DFT results

dehydrated amorphous SiO2 with strained, exposed Si sites and 1.4 free OH/nm², C atom (bonded to 2 H, C and S) of intact adsorbed EtSH, at a coverage of 0.69/nm²
functional: PBEsol ΔSCF on r2SCAN+rVV10 geometries
remark: not checked against measurements; one small patch, and a learned potential made the glass; the surface is metastable, as it has a lower form; at best metastable, as a reacted form is lower
core-level C 1s binding-energy shift (relative to C bonded to 2 H, C and S in gaseous EtSH): 0.70 eV

ligand exchange reaction [TiO(H2O)5]²⁺ + H4SiO4 → [Ti(H3SiO4)(OH)(H2O)4]²⁺ + H2O in water, ligand, in any protonation state: silicate
functional: PBE0-D3(BJ)/SMD//B3LYP-D4 with 12 explicit outer waters
remark: not checked against measurements, and ωB97M-V/SMD's mean absolute error on binding constants is 1.8 log units
log K value for the reaction at 25 °C: 2.7

amorphous phase of In-Ga-Zn-O with 3:1:1 cation stoichiometry, In atom (neighbours O at 2.10, 2.18, 2.21 and 2.21 Å; nearest metal In at 3.06 Å; 1.88 Å from the defect) with the most spin in its sphere at an O vacancy holding one H (charge 0; as H on metal; the missing O was bonded to 3 In; nearest metals In at 1.9 Å, In at 2.1 Å, In at 2.5 Å, Zn at 2.6 Å and In at 3.6 Å)
functional: LAK on r2SCAN geometries
remark: not checked against measurements; a learned potential made the glass; the isotropic part lacks core polarization; this form is never the stable one in HSE06
¹¹⁵In isotropic hyperfine coupling constant: 2516 MHz
¹¹⁵In hyperfine interaction along the principal axis of weakest coupling: 2429 MHz
principal hyperfine parameter Aii of ¹¹⁵In (second largest in magnitude): 2430 MHz
¹¹⁵In hyperfine interaction along the principal axis of strongest coupling: 2689 MHz

a-Al2O3 (7.2 OH/nm²), reaction O-H* + GaCl3 → O-GaCl2* + HCl, slab cell with a surface area of 1.11 nm²
functional: optB88-vdW//r2SCAN+rVV10
remark: not checked against measurements; one patch of a glass that a learned potential made; other bonds change too; the slab has a lower form
energy change of reaction from isolated reactants to adsorbed products: -1.04 eV
overall reaction energy, separated reactants to separated products: -0.64 eV
ΔE_des (gaseous product): 0.41 eV

an isolated pair of neutral Hf and Au atoms, lowest electronic state found, spin-unrestricted
functional: scalar-relativistic r2SCAN
twice the total spin projection (2S_z) at 1.8 Å: 1
twice the total spin projection (2S_z) at 2 Å: 1

a free-standing (110) film of 12 cation layers cut from polar orthorhombic (Pca21) Hf0.5Zr0.5O2, polar axis c, Hf and Zr in alternate planes, bare
functional: r2SCAN+rVV10
remark: not checked against measurements
interlayer spacing between cation layers 1 and 2 (numbered from the surface, averaged over both faces): 1.302 angstrom
interlayer spacing between cation layers 2 and 3 (numbered from the surface, averaged over both faces): 2.217 angstrom
interlayer spacing between cation layers 3 and 4 (numbered from the surface, averaged over both faces): 1.502 angstrom
interlayer spacing between cation layers 4 and 5 (numbered from the surface, averaged over both faces): 2.095 angstrom
interlayer spacing between cation layers 5 and 6 (numbered from the surface, averaged over both faces): 1.556 angstrom
interlayer spacing between cation layers 6 and 7 (numbered from the surface, averaged over both faces): 2.072 angstrom

amorphous WO3 surface bearing 4.1 OH groups per square nanometer, a model of the native oxide on W metal, reaction MoOF4 → MoOF3* + F*, slab cell with a surface area of 1.46 nm²
functional: r2SCAN+rVV10
remark: one patch of a glass that a learned potential made; other bonds change too
length of the Mo-O bond created by the reaction, measured in the product: 1.73 angstrom
length of the F-W bond created by the reaction, measured in the product: 1.87 angstrom

a shorted capacitor of polar (Pca21) HfO2 (111) between Pt(111) electrodes, 6 cation planes thick, fcc Pt strained to fit the film, abrupt single-domain model, polarization counted from cubic fluorite, at the interface that the polarization points toward
functional: r2SCAN+rVV10
remark: not checked against measurements; an electrode reconstructed
d(outermost film cations–first electrode plane): 2.78 angstrom
buckling of the interfacial electrode plane: 0.35 angstrom
areal charge density σ of the nearer electrode half from Bader analysis: -1.83 e/nm²
mean O Bader charge (outermost O sites of the film): -1.23 e
Δz_max of the film's O beyond its outermost cations: 0.84 angstrom

bare TiN(100), MoO2Cl2 adsorbed on a full inhibitor layer of HCOOH (bound by HCOOH → CHO2* + ½ H2; 5.6 per nm²), 1.78 nm² cell
functional: r2SCAN+rVV10
minimum Mo(molecule)–H(inhibitor) distance: 3.17 angstrom
height of the precursor's Mo relative to the undisturbed layer's topmost non-H atom: 2.9 angstrom
sum of the Bader net atomic charges over the adsorbed molecule: -0.32 e

wurtzite AlN doped with 29.2% Sc on the cation sites, stress-free, Al34Sc14N48 SQS supercell, one configuration
functional: LDA
lattice constant a: 3.221 angstrom
unit-cell parameter c: 4.941 angstrom

face-centered cubic Rh, Zn-vacancy complex, lowest-energy structure on the migration pathway
functional: RPBE
remark: a rival form or path lies close; the same calculation in PBEsol missed its lab check
lowest principal elastic dipole moment (positive sign: defect expands the lattice): -6.9 eV
intermediate eigenvalue of the elastic dipole tensor (positive for lattice expansion): -6.5 eV
maximum eigenvalue of the elastic dipole tensor Pij (positive = expansive): -6.0 eV

Ca–Ba pair (neutral atoms, isolated), lowest state found, head-on (180° c.m. scattering), c.m. energies
functional: scalar-relativistic PBE0
remark: not checked against measurements
closest-approach distance at 3000 eV: 0.4218 angstrom